Calculated properties

ZrS2 [R-3m] | vdW-DF2 | mean atomic volume: 25.3 Å^3/atom
V2CGe [R3m] | r2SCAN+SOC | mean atomic volume: 11.7 Å^3/atom
Ba2ScZrO6 [Fm-3m] | DFT-PBEsol | mean atomic volume: 14.5 Å^3/atom
ordered GaP0.8Sb0.2 [Imm2] | GFN1-xTB (tight binding) | mean atomic volume: 23.6 Å^3/atom